K2GeSe4 (space group P2_1/c) | r2SCAN's bands fitted to HSE06's (with spin-orbit coupling) | electronic band gap used (HSE06 hybrid functional, spin-orbit effects included): 2.69 eV